Simulation summary

nickel monoaluminide (space group Pm-3m, no. 221), vacancy-mediated ruthenium diffusion, starting from Ru_Al + V_Al, lowest-energy pair with Ru moved to the Ni site; PBEsol on r2SCAN geometries (remark: not checked against measurements; a lower, disordered structure isn't counted; an upper bound; activation energies built on it missed their lab check); activation energy for migration in three dimensions: 2.12 eV; E<sub>saddle</sub>,max (solute hops) − E<sub>min</sub> (solute–vacancy pair): 1.15 eV
platinum dialuminide (space group Fm-3m, no. 225), vacancy-mediated gold diffusion, substituting for Al, as a complex with a vacant Al site; RPBE on r2SCAN geometries (remark: not checked against measurements; an upper bound; activation energies built on it missed their lab check); activation energy for migration in three dimensions: 0.83 eV; E<sub>saddle</sub>,max (solute hops) − E<sub>min</sub> (solute–vacancy pair): 0.55 eV
vanadium nitride (space group P-6m2, no. 187), interstitial beryllium (Be<sub>i</sub>) diffusion; optB86b-vdW on r2SCAN geometries (remark: not checked against measurements); activation energy for migration in three dimensions: 4.92 eV; formation energy of the highest transition state for Be migration, referenced to bulk Be: 6.82 eV
ruthenium monosilicide (space group Pm-3m, no. 221), vacancy-mediated calcium diffusion, substituting for Si, as a complex with a vacant Si site; PBEsol on r2SCAN geometries (remark: not checked against measurements; activation energies built on it missed their lab check); activation energy for migration in three dimensions: 2.38 eV; E<sub>saddle</sub>,max (solute hops) − E<sub>min</sub> (solute–vacancy pair): 2.38 eV
diffusion of the pair of substitutional S and a vacancy on Al sites along the coincidence interface of Al3Sc(111) with N-terminated wurtzite AlN(000-1), 4:13 coincidence cell, rotation angle 13.9°, AlN strained by 3.2% and 3.2%; RPBE (remark: the same calculation in r2SCAN missed its lab check; an idealized interface); migration barrier along [10-1]: 1.82 eV; migration barrier along [-12-1]: 1.82 eV; minimum migration barrier over directions, relative to the bulk value: 0.59 eV; migration barrier in the easiest direction minus the bulk's, plus the segregation energy: -1.49 eV
Ta<sub>5</sub>N<sub>6</sub> (space group P6<sub>3</sub>/mcm, no. 193), interstitial titanium (Ti<sub>i</sub>) diffusion; PBEsol on r2SCAN geometries (remark: not checked against measurements; a lower path may be missing; may be a little too low, as the path may rely on the cell's periodic images); barrier to migration parallel to the (001) plane: 4.62 eV; upper-bound activation energy for migration in three dimensions: 8.20 eV; formation energy of the highest transition state for Ti migration, referenced to bulk Ti: 3.92 eV
IrAl (space group Pm-3m, no. 221), vacancy-mediated lanthanum diffusion, substituting for Ir, as a complex with a vacant Ir site; PBEsol on r2SCAN geometries (remark: not checked against measurements; an upper bound; activation energies built on it missed their lab check); activation energy for migration in three dimensions: 4.03 eV; E<sub>saddle</sub>,max (solute hops) − E<sub>min</sub> (solute–vacancy pair): 0.93 eV
RuTi (space group Pm-3m, no. 221), vacancy-mediated rhenium diffusion, substituting for Ti, as a complex with a vacant Ti site; optB86b-vdW on r2SCAN geometries (remark: not checked against measurements; activation energies built on it missed their lab check); activation energy for migration in three dimensions: 3.51 eV; E<sub>saddle</sub>,max (solute hops) − E<sub>min</sub> (solute–vacancy pair): 3.51 eV
diffusion of the interstitial H along the coincidence interface of RuAl(110) with N-terminated TiN(111), matched at 13:21 surface cells, rotated by 11.3°, TiN strained by 1.7% and -1.2%; DFT (r2SCAN) (remark: this method missed its lab check; an idealized interface); migration barrier along [001]: 0.50 eV; migration barrier along [1-10]: 0.50 eV; minimum migration barrier over directions, relative to the bulk value: 0.31 eV; migration barrier in the easiest direction minus the bulk's, plus the segregation energy: 0.04 eV
diffusion of the interstitial F along the Σ9 (221)[1-10] symmetric tilt grain boundary in CsCl-type RuAl; DFT (PBEsol) (remark: not checked against measurements); migration barrier along [1-10]: 2.21 eV; migration barrier along [11-4]: 2.21 eV; minimum migration barrier over directions, relative to the bulk value: 2.09 eV; migration barrier in the easiest direction minus the bulk's, plus the segregation energy: -0.51 eV
Ni<sub>2</sub>Al<sub>3</sub> (space group P-3m1, no. 164), vacancy-mediated niobium diffusion, substituting for Ni, as a complex with a vacant Ni site; DFT (r2SCAN) (remark: not checked against measurements; an upper bound; activation energies built on it missed their lab check); barrier to migration parallel to the (001) plane: 2.42 eV; upper-bound activation energy for migration in three dimensions: 2.92 eV; E<sub>saddle</sub>,max (solute hops) − E<sub>min</sub> (solute–vacancy pair): 2.09 eV
titanium silicon carbide (space group P6<sub>3</sub>/mmc, no. 194), interstitial rhenium (Re<sub>i</sub>) diffusion; optB86b-vdW on r2SCAN geometries (remark: not checked against measurements); barrier to migration parallel to the (001) plane: 1.29 eV; upper-bound activation energy for migration in three dimensions: 8.30 eV; formation energy of the highest transition state for Re migration, referenced to bulk Re: 3.22 eV
diffusion of the pair of substitutional Cu and a vacancy on Ni sites along the coincidence interface of NiAl(110) with Si-terminated 3C-SiC(111), 10:14 coincidence cell, rotation angle 10.9°, SiC strained by 1.4% and -0.6%; RPBE (remark: the same calculation in r2SCAN missed its lab check; an idealized interface); migration barrier along [001]: 2.85 eV
bcc tantalum, vacancy-mediated zinc diffusion on the tantalum sublattice, path: the lowest for long-range travel; DFT (PBEsol); diffusion barrier: 0.83 eV
IrO2 (space group P42/mnm), V migration by the vacancy mechanism, on Ir's site, paired with a vacancy of Ir; optB86b-vdW on r2SCAN geometries (remark: not checked against measurements; activation energies built on it missed their lab check); activation energy for migration in three dimensions: 4.84 eV; E<sub>saddle</sub>,max (solute hops) − E<sub>min</sub> (solute–vacancy pair): 3.61 eV
α-quartz GeO2 (space group P3121), C migration by the vacancy mechanism, path: the lowest for long-range travel along one line, on O's site, paired with a vacancy of O, charge -2; DFT (r2SCAN) (remark: not checked against measurements); diffusion barrier: 2.76 eV
diffusion of the interstitial C along the (114)[1-10] symmetric tilt grain boundary in C11b WSi2; DFT (PBEsol) (remark: not checked against measurements); migration barrier along [1-10]: 1.60 eV; migration barrier along [22-1]: 1.60 eV; minimum migration barrier over directions, relative to the bulk value: 0.68 eV; migration barrier in the easiest direction minus the bulk's, plus the segregation energy: -2.04 eV
molybdenum monocarbide (space group P-6m2, no. 187), vacancy-mediated tungsten diffusion, substituting for Mo, as a complex with a vacant Mo site; optB86b-vdW on r2SCAN geometries (remark: not checked against measurements; activation energies built on it missed their lab check); barrier to migration parallel to the (001) plane: 3.43 eV; upper-bound activation energy for migration in three dimensions: 3.49 eV; E<sub>saddle</sub>,max (solute hops) − E<sub>min</sub> (solute–vacancy pair): 3.43 eV
diffusion of the pair of substitutional S and a vacancy on Al sites in bulk θ-CuAl2; DFT (r2SCAN) (remark: this method missed its lab check); migration barrier E<sub>m</sub>: 0.90 eV
titanium disilicide (space group Cmcm, no. 63), vacancy-mediated molybdenum diffusion, substituting for Ti, with an Ti vacancy partner, cell setting a < c < b; DFT (r2SCAN) (remark: not checked against measurements; activation energies built on it missed their lab check); migration energy along [001]: 5.37 eV; upper-bound migration barrier for diffusion in the (010) plane: 5.53 eV; upper-bound activation energy for migration in three dimensions: 6.90 eV; E<sub>saddle</sub>,max (solute hops) − E<sub>min</sub> (solute–vacancy pair): 5.37 eV
diffusion of the pair of substitutional W and a vacancy on Ni sites along the (110) twin boundary in MnP-type NiSi; DFT (PBEsol) (remark: not checked against measurements); migration barrier along [001]: 2.29 eV; migration barrier along [1-10]: 2.29 eV; minimum migration barrier over directions, relative to the bulk value: 0.26 eV; migration barrier in the easiest direction minus the bulk's, plus the segregation energy: -0.66 eV
HfB2 (space group P6/mmm), Re migration by the vacancy mechanism, on Hf's site, paired with a vacancy of Hf; RPBE on r2SCAN geometries (remark: not checked against measurements; activation energies built on it missed their lab check); barrier to migration parallel to the (001) plane: 5.78 eV; upper-bound activation energy for migration in three dimensions: 8.60 eV; E<sub>saddle</sub>,max (solute hops) − E<sub>min</sub> (solute–vacancy pair): 5.69 eV
tantalum diboride (space group P6/mmm, no. 191), interstitial sodium (Na<sub>i</sub>) diffusion; PBEsol on r2SCAN geometries (remark: not checked against measurements); barrier to migration parallel to the (001) plane: 1.29 eV; activation energy for migration in three dimensions: 1.98 eV; formation energy of the highest transition state for Na migration, referenced to bulk Na: 13.14 eV; energy cost of the true interstitial over the most stable form, where it replaces a host atom on its site: 1.09 eV; direct interstitial hopping barrier (no intermediate substitutional configuration): 0.19 eV
zirconium carbide (space group Fm-3m, no. 225), interstitial silicon (Si<sub>i</sub>) diffusion; PBEsol on r2SCAN geometries (remark: not checked against measurements); activation energy for migration in three dimensions: 2.17 eV; formation energy of the highest transition state for Si migration, referenced to bulk Si: 6.98 eV
Ti<sub>2</sub>AlN (space group P6<sub>3</sub>/mmc, no. 194), interstitial rhenium (Re<sub>i</sub>) diffusion; RPBE on r2SCAN geometries (remark: not checked against measurements); barrier to migration parallel to the (001) plane: 0.69 eV; formation energy of the highest transition state for Re migration, referenced to bulk Re: 3.38 eV
dimolybdenum carbide (space group Pbcn, no. 60), interstitial antimony (Sb<sub>i</sub>) diffusion, b > c > a; DFT (r2SCAN) (remark: not checked against measurements); migration energy along [001]: 1.05 eV; activation energy for migration in three dimensions: 2.28 eV; formation energy of the highest transition state for Sb migration, referenced to bulk Sb: 8.42 eV
diffusion of the interstitial O along the Σ3 (111)[1-10] symmetric tilt grain boundary in fluorite NiSi2; DFT (PBEsol) (remark: not checked against measurements); migration barrier along [1-10]: 1.44 eV; migration barrier along [11-2]: 1.44 eV; minimum migration barrier over directions, relative to the bulk value: 0.70 eV; migration barrier in the easiest direction minus the bulk's, plus the segregation energy: -0.89 eV
Ru<sub>2</sub>Al<sub>3</sub> (space group I4/mmm, no. 139), vacancy-mediated germanium diffusion, starting from Ge_Ru + V_Ru, lowest-energy pair with Ge moved to the Al site; PBEsol on r2SCAN geometries (remark: not checked against measurements; an upper bound; activation energies built on it missed their lab check); barrier to migration parallel to the (001) plane: 3.36 eV; upper-bound activation energy for migration in three dimensions: 6.22 eV; E<sub>saddle</sub>,max (solute hops) − E<sub>min</sub> (solute–vacancy pair): 2.42 eV
diffusion of the pair of substitutional Si and a vacancy on Al sites in bulk CsCl-type RhAl; DFT (r2SCAN) (remark: not checked against measurements); migration barrier E<sub>m</sub>: 2.35 eV
zinc-blende ZnS (space group F-43m), N migration by the interstitial mechanism, path: the lowest for long-range travel, charge -1; DFT (PBEsol) (remark: not checked against measurements); diffusion barrier: 1.42 eV
molybdenum disilicide (space group I4/mmm, no. 139), vacancy-mediated hafnium diffusion, substituting for Mo, as a complex with a vacant Mo site; optB86b-vdW on r2SCAN geometries (remark: not checked against measurements; an upper bound; activation energies built on it missed their lab check); barrier to migration parallel to the (001) plane: 5.75 eV; upper-bound activation energy for migration in three dimensions: 8.39 eV; E<sub>saddle</sub>,max (solute hops) − E<sub>min</sub> (solute–vacancy pair): 3.96 eV
trinickel silicide (space group Pm-3m, no. 221), interstitial platinum (Pt<sub>i</sub>) diffusion; DFT (r2SCAN) (remark: not checked against measurements); activation energy for migration in three dimensions: 1.53 eV; formation energy of the highest transition state for Pt migration, referenced to bulk Pt: 5.21 eV